Simulation summary

Ge(100)(2×1) with 0.5 ML OH and 0.5 ML H paired on each dimer, with OH confined to one side of the row, surface O atom (bonded to H, and to Si of the adsorbate; accepting an H bond from O; 0.4 Å above the adsorbate-free surface's top heavy atom) beside reacted Si2H6 (split into H3OSi (with OH from the slab, on Ge) and H4Si (with no bond to the surface)), coverage 0.78 per nm² by HSE06 ΔSCF on r2SCAN+rVV10 geometries (remark: its lab check passed, but had no case like this; other products may be lower) -> BE(O 1s) relative to E_vac of the surface prior to adsorption (single-line experimental calibration) 537.32 eV
hydroxylated monoclinic HfO2 (001) facet with 7.6 μ-OH groups per nm², surface O atom (bonded to 2 Hf, and to Hf of the adsorbate; 0.1 Å below the adsorbate-free surface's top heavy atom; O-Hf 2.13 to 2.15 Å, O-adsorbate Hf 2.00 Å) beside the adsorbed product of the step O-H* + O-Hf(NMe2)3* → (O)2Hf(NMe2)2* + HNMe2 (earlier: Hf(NMe2)4 binds at O-H and loses NMe2 as HNMe2), coverage 0.95 per nm² by r2SCAN ΔSCF on r2SCAN+rVV10 geometries (remark: its lab check passed, but had no case like this; the product may have lower forms) -> BE(O 1s) relative to E_vac of the surface prior to adsorption (single-line experimental calibration) 535.86 eV, XPS chemical shift of O 1s from the substrate component 0.55 eV, initial-state contribution to the substrate-referenced oxygen 1s binding-energy shift 0.42 eV, O 1s XPS shift due to final-state effects, measured from the substrate's own peak 0.13 eV
amorphous Al2O3 with 7.2 OH per nm², surface O atom (bonded to 2 Al; accepting an H bond from N; 1.0 Å below the adsorbate-free surface's top heavy atom) beside reacted Ta(NtBu)(NEt2)3 (turned into C16H41N4Ta (with H2 from the slab, on O)), coverage 0.45 per nm² by HSE06 ΔSCF on r2SCAN+rVV10 geometries (remark: its lab check passed, but had no case like this; one small patch, and a learned potential made the glass; the surface is metastable, as it has a lower form; other products may be lower) -> BE(O 1s) relative to E_vac of the surface prior to adsorption (single-line experimental calibration) 534.39 eV, XPS chemical shift of O 1s from the substrate component -1.60 eV
bare W(110) surface, O atom (bonded to C, and to W of the surface) of intact adsorbed benzaldehyde, coverage 0.88 per nm² by PBEsol ΔSCF on r2SCAN+rVV10 geometries (remark: its lab check passed, but had no case like this) -> O 1s BE (vs. E_F, one-point calibration to experiment) 531.22 eV
pristine (101) facet of anatase TiO2, O atom (bonded to H and C; donating an H bond to O) of intact adsorbed acetic acid, coverage 0.86 per nm² by PBEsol ΔSCF on r2SCAN+rVV10 geometries -> BE(O 1s) relative to E_vac of the surface prior to adsorption (single-line experimental calibration) 538.93 eV, XPS chemical shift of O 1s from the substrate component 3.26 eV
amorphous InGaZnO4 with 6.9 OH groups/nm², O atom (in C3H10NOSn; bonded to H and Sn, and to Ga of the surface) of the adsorbed product of the step O-SnMe(NMe2)2* + H2O → O-SnMe(NMe2)(OH)* + HNMe2 (earlier: SnMe(NMe2)3 binds at O-H and loses NMe2 as HNMe2), coverage 0.86 per nm² by PBEsol ΔSCF on r2SCAN+rVV10 geometries (remark: its lab check passed, but had no case like this; one small patch, and a learned potential made the glass; the surface is metastable, as it has a lower form; the product may have lower forms) -> BE(O 1s) relative to E_vac of the surface prior to adsorption (single-line experimental calibration) 536.34 eV, XPS chemical shift of O 1s from the substrate component 1.70 eV
α-cristobalite SiO2(101) with 4.9 Cl per nm², O atom (in O3; bonded to O, and to Cl of the surface) of reacted O3 (turned into ClO3 (with Cl from the slab, on Si)), coverage 0.61 per nm² by HSE06 ΔSCF on r2SCAN+rVV10 geometries (remark: its lab check passed, but had no case like this; other products may be lower; less sure, as electrons probably drifted into a level that the hole pulls down) -> BE(O 1s) relative to E_vac of the surface prior to adsorption (single-line experimental calibration) 541.35 eV, XPS chemical shift of O 1s from the substrate component 2.93 eV
OH/H2O-terminated GaN(0001) (3:1, one adsorbate on each top Ga atom), surface O atom (bonded to H and Ga, and to Al of the adsorbate; donating an H bond to O; level with the adsorbate-free surface's top heavy atom; one of 2 alike) beside the adsorbed product of the step O-H* + AlMe3 → O-AlMe2* + CH4, coverage 0.95 per nm² by PBEsol ΔSCF on r2SCAN+rVV10 geometries (remark: its lab check passed, but had no case like this; the slab has an unscreened polarization field; the surface is metastable, as it has a lower form; the slab's own field lowers the top's lines by roughly 0.2 eV against the substrate's; the product may have lower forms) -> BE(O 1s) relative to E_vac of the surface prior to adsorption (single-line experimental calibration) 536.91 eV
bare monoclinic ZrO2(-111), surface O atom (bonded to 2 Zr, and to Si of the adsorbate; 0.1 Å above the adsorbate-free surface's top heavy atom) beside reacted SiMe2Cl2 (split into C2H6ClSi (on O and Zr) and Cl (on Zr)), coverage 0.75 per nm² by HSE06 ΔSCF on r2SCAN+rVV10 geometries (remark: its lab check passed, but had no case like this; other products may be lower) -> BE(O 1s) relative to E_vac of the surface prior to adsorption (single-line experimental calibration) 536.24 eV, XPS chemical shift of O 1s from the substrate component 1.06 eV
adsorbate-free hexagonal La2O3(0001), surface O atom (bonded to 4 La; 0.9 Å below the adsorbate-free surface's top heavy atom) beside reacted HCl (split into Cl (on La) and H (on O)), coverage 0.83 per nm² by r2SCAN ΔSCF on r2SCAN+rVV10 geometries (remark: its lab check passed, but had no case like this; other products may be lower; a little less sure, as it converged slowly) -> BE(O 1s) relative to E_vac of the surface prior to adsorption (single-line experimental calibration) 533.01 eV
Ru(0001) with a quarter monolayer of atomic oxygen adsorbed at hcp hollows in a (2×2) arrangement, surface O atom (bonded to Ru, and to Si of the adsorbate; 0.7 Å above the adsorbate-free surface's top heavy atom) beside intact adsorbed SiH2(NMe2)2, coverage 0.99 per nm² by PBEsol ΔSCF on r2SCAN+rVV10 geometries (remark: its lab check passed, but had no case like this; at best metastable, as a reacted form is lower; a bond of the surface opens) -> O 1s BE (vs. E_F, one-point calibration to experiment) 529.49 eV
Si(100)(2×1) with 0.5 ML OH and 0.5 ML H paired on each dimer, with OH confined to one side of the row, surface O atom (bonded to H and Si, and to Ti of the adsorbate; donating an H bond to O; level with the adsorbate-free surface's top heavy atom) beside intact adsorbed TiBr4, coverage 0.85 per nm² by r2SCAN ΔSCF on r2SCAN+rVV10 geometries (remark: its lab check passed, but had no case like this; the surface is metastable, as it has a lower form) -> BE(O 1s) relative to E_vac of the surface prior to adsorption (single-line experimental calibration) 537.07 eV
pristine CoSi2(111) terminated by a complete Si–Co–Si triple layer, O atom (bonded to W, and to Si of the surface) of intact adsorbed WOCl4, coverage 0.91 per nm² by PBEsol ΔSCF on r2SCAN+rVV10 geometries (remark: its lab check passed, but had no case like this; partly dissociated, with a bond stretched by over 18%; at best metastable, as a reacted form is lower) -> O 1s BE (vs. E_F, one-point calibration to experiment) 531.00 eV
(0001) face of wurtzite-structure ZnO after hydroxylation, carrying 5.6 OH bridges per nm², surface O atom (bonded to Zn, and to Sn of the adsorbate; accepting an H bond from O; 0.5 Å above the adsorbate-free surface's top heavy atom) beside the adsorbed product of the step O-Sn(iPr)(NMe2)2* + H2O → O-Sn(iPr)(NMe2)(OH)* + HNMe2 (earlier: Sn(iPr)(NMe2)3 binds at O-H and loses NMe2 as HNMe2), coverage 0.92 per nm² by HSE06 ΔSCF on r2SCAN+rVV10 geometries (remark: its lab check passed, but had no case like this; the slab has an unscreened polarization field; the slab's own field lowers the top's lines by roughly 0.2 eV against the substrate's; the product may have lower forms) -> BE(O 1s) relative to E_vac of the surface prior to adsorption (single-line experimental calibration) 532.04 eV, XPS chemical shift of O 1s from the substrate component -1.07 eV
bare MgO (100) substrate, surface O atom (bonded to 4 Mg, and to Mo of the adsorbate; 0.5 Å above the adsorbate-free surface's top heavy atom) beside intact adsorbed MoF6, coverage 0.71 per nm² by PBEsol ΔSCF on r2SCAN+rVV10 geometries (remark: its lab check passed, but had no case like this; a bond of the surface opens; less sure, as electrons probably drifted into a level that the hole pulls down) -> BE(O 1s) relative to E_vac of the surface prior to adsorption (single-line experimental calibration) 535.44 eV, XPS chemical shift of O 1s from the substrate component 1.40 eV
amorphous Ta2O5 with 4.7 OH per nm², surface O atom (bonded to 2 Ta, and to Ti of the adsorbate; 1.7 Å below the adsorbate-free surface's top heavy atom; one of 2 alike) beside the adsorbed product of the step O-H* + TiCl4 → O-TiCl3* + HCl, coverage 0.79 per nm² by HSE06 ΔSCF on r2SCAN+rVV10 geometries (remark: its lab check passed, but had no case like this; one small patch, and a learned potential made the glass; the surface is metastable, as it has a lower form; the product may have lower forms) -> BE(O 1s) relative to E_vac of the surface prior to adsorption (single-line experimental calibration) 535.22 eV, XPS chemical shift of O 1s from the substrate component -0.10 eV